| Crystal | Space group | Case | Functional | Remark | Result |
|---|---|---|---|---|---|
| the transition state of the gas-phase oxidative addition Mo(EtCp)2 + NH3 → MoH(EtCp)2(NH2) | - | singlet path | ωB97X-D3(BJ) | - | breaking nitrogen–hydrogen bond distance 1.44 angstrom; Mayer bond order of the scissile nitrogen–hydrogen bond 0.39; d(Mo–N) of the forming bond 2.24 angstrom; Mayer bond index for the forming Mo-N bond 0.45; d(Mo–H) of the forming bond 1.73 angstrom; Mayer bond index for the forming Mo-H bond 0.50 |
| otherwise unpassivated GaAs(110) surface | - | reaction SiH3* → SiH2* + H* (decomposition of an adsorbed fragment; the group's H moves to a surface Ga atom that is two bonds from its site, and its Si atom bonds to a surface As atom that is three or more bonds from its site) at two bonded surface atoms (Ga-SiH3 and As-H), 1.35 nm² cell | transition-state theory on r2SCAN+rVV10 | this method missed its lab check on barriers | log10 of the rate constant in s⁻¹ at 400 °C 4.3; log10 of the rate constant in s⁻¹ at 550 °C 5.7; log10 of the rate constant in s⁻¹ at 700 °C 6.6 |
| bare tungsten (110) substrate | - | band of the antisymmetric W-C stretch of C bonded to O and three W (one mode per cell) at the reacting site after the step Ru(dmbd)(CO)3 → Ru(dmbd)(CO)2* + CO* (dmbd = 2,3-dimethylbutadiene), 1.1 nm² cell | rev-vdW-DF2 | not checked against measurements; the product may have lower forms | out-of-plane IR intensity per cell 0.5 km/mol |
| OH/H₂O-terminated AlN(0001) (3:1, one adsorbate on each top Al atom) | - | surface O atom (bonded to 2 H and Al; donating an H bond to O; level with the adsorbate-free surface's top heavy atom) beside intact adsorbed SiH2Cl2, coverage 1.00 per nm² | HSE06 ΔSCF on r2SCAN+rVV10 geometries | its lab check passed, but had no case like this; the slab has an unscreened polarization field; the surface is metastable, as it has a lower form; the slab's own field lowers the top's lines by roughly 0.55 eV against the substrate's; at best metastable, as a reacted form is lower; a bond of the surface opens | binding energy Eb of the oxygen 1s level with respect to the vacuum level of the surface without adsorbates (calibrated to one measured line) 538.34 eV |
| amorphous 1:1:2 indium-gallium-zinc oxide | - | Zn atom (neighbours O at 1.85, 1.97 and 2.10 Å; H at 1.67 Å; nearest metal In at 3.03 Å; 1.67 Å from the defect) at an O vacancy holding one H (charge +1; as H on metal; the missing O was bonded to 2 In and 2 Zn; nearest metals Zn at 1.7 Å, In at 2.2 Å, In at 2.5 Å, Zn at 2.7 Å and Ga at 3.2 Å) | DFT (r2SCAN) | such values missed their lab check; a learned potential made the glass | C_Q(⁶⁷Zn) -24.9 MHz; electric field gradient asymmetry parameter 0.87 |
| bilayer of α-In2Se3-type Al2Te3 (fourfold side down) sliding from AbBcA BcCaB to AbBcA CaAbC stacking | - | sites lettered from the bottom, anions in capitals | r2SCAN+rVV10 | not checked against measurements; rough, as the gap is nearly or fully closed; a change to the β form may be easier than sliding | sliding barrier (out of AbBcA BcCaB stacking) 20.07 meV per unit cell; sliding barrier per area (out of AbBcA BcCaB stacking) 1.389 meV/Å²; sliding barrier (out of AbBcA CaAbC stacking) 15.63 meV per unit cell |
| NbSi₂ (niobium silicide) | P6₂22 | Re(Nb), rich limits set by the pure elements or spontaneous vacancies, ignoring other compounds | PBEsol on r2SCAN geometries | not checked against measurements | Re impurity formation energy in the Nb-rich limit, referenced to bulk Re 0.88 eV; Re impurity formation energy in the Si-rich limit, referenced to bulk Re -1.10 eV |
| O vacancy near the interface of amorphous HfO₂ on single-layer WS₂ | - | 4.3 Å into the amorphous HfO2 from interface 2, at a site bonded to 4 Hf | TASK | one site in one model; one charge is only metastable; includes a wider rearrangement of the stack; not converged with the cell's size; a lower structure may be missing; the same calculation in HSE06 missed its lab check | (+2/+1) charge transition level above the VBM of monolayer WS₂ 3.44 eV; (+2/0) charge transition level above the VBM of monolayer WS₂ 3.05 eV |
| a-HfO₂ with OH coverage of 6.7 nm⁻² | - | Si atom (bonded to F and 3 C) of intact adsorbed SiMe3F, coverage 0.84 per nm² | r2SCAN ΔSCF on r2SCAN+rVV10 geometries | not checked against measurements; one small patch, and a learned potential made the glass | core-level Si 2p3/2 binding-energy shift (relative to Si bonded to F and 3 C in gaseous SiMe3F) -0.45 eV; initial-state part of the Si 2p3/2 shift (relative to Si bonded to F and 3 C in gaseous SiMe3F) 0.63 eV; final-state (screening) part of the Si 2p3/2 shift (relative to Si bonded to F and 3 C in gaseous SiMe3F) -1.08 eV |
| NH₂-terminated α-cristobalite SiO₂(101) (4.9 groups per nm²) | - | reaction N-H* + ZrCp(NMe2)3 → N-Zr(C5H5)(NMe2)2* + HNMe2 (first ligand exchange), 1.63 nm² cell | HSE06-D3(BJ)//r2SCAN+rVV10 with a ωB97M-V cluster correction | r2SCAN+rVV10 missed its lab check on barriers; the surface is metastable, as it has a lower form | intrinsic activation energy (adsorbed state to transition state) 0.52 eV; transition-state energy relative to the separated reactants -0.44 eV; back-reaction barrier from the surface-bound products 0.67 eV; overall energy barrier including desorption (largest rise from any state to a subsequent one) 0.52 eV |
| interstitial N at the coincidence interface of Al3Sc(111) with N-terminated wurtzite AlN(000-1) | - | one solute atom per 1.16 nm², matched at 4:13 surface cells, rotated by 13.9°, AlN strained by 3.2% and 3.2% | DFT (r2SCAN) | this method missed its lab check; an idealized interface, with no sites tried inside the AlN; the fracture surfaces are metastable; the conductor would break within itself first; includes a transfer of charge that parted faces wouldn't have | Δ(2γ_int) per solute atom in the Rice-Wang model, solute on the AlN fracture surface (negative = embrittling) 1.90 eV; change in ideal work of separation per unit area on solute segregation, solute remaining on the AlN surface 0.26 J/m^2 |
| ZrN (zirconium nitride) | Fm3̄m | in shear on (001) along [100], other stresses relaxed | DFT-PBEsol | not checked against measurements | engineering shear strain γm corresponding to the stress maximum 31.5 % |
| initially bare Ta(110), after adsorbing 26.1 O per nm² | - | removal of one surface atom as TaO2(g), 0.92 nm² cell | rev-vdW-DF2//r2SCAN+rVV10 | not checked against measurements; a rebuilt layer, which a real surface needn't reach; an upper bound | lowest-energy removal cost among the sites examined, any ligands taken off the surface 6.02 eV |
| bare rhodium (111) substrate | - | band of the rock of CH3 bonded to N (the 3rd highest in wavenumber of 3 such; one mode per cell) at the reacting site before the step NMe2* + H* → HNMe2 (earlier: HNMe2 dissociates at a bond to H), 1.0 nm² cell | r2SCAN+rVV10 | such values missed their lab check in r2SCAN+rVV10 | harmonic frequency ω 1064 cm-1; ω_harm (D in place of H) 820 cm-1 |
| CoSi₂ (cobalt silicide) | Fm3̄m | brittle cleavage along a (111) sheet of Zr solutes occupying Co lattice sites, fluorite-type structure, 2.05 Zr per nm² or 1 per 4 primitive cells of the plane, neutral cell, cut between atomic planes 1.53 Å apart, with Si outermost on both sides | r2SCAN+rVV10 on r2SCAN geometries | not checked against measurements | segregation energy per Zr atom from the bulk to the relaxed fracture surface (negative for an embrittler) -2.06 eV; relaxed (W_sep − W_sep,pure)/W_sep,pure -17.6 %; ideal work of separation to form two relaxed surfaces 3.17 J/m^2 |
| bare Si0.5Ge0.5(100), with buckled dimers (p(2×2)) | - | intact adsorbed HCOOH, coverage 0.82 per nm² | r2SCAN on r2SCAN+rVV10 geometries | one random arrangement of the alloy | change in vacuum level on adsorption (after minus before) -0.69 eV |